DFT results

Compound; Symmetry; Method; Volume [Å³ per atom]
BiNbSe4; P-6m2; PBE+D3(BJ); 24.0